According to MS2, TaVP2O10 (#8) (remark: doubtful: it includes the strain energy of another functional's geometry) has an energy of mixing from VPO5 and TaPO5 in the C2/m structure of 12.60 meV/atom.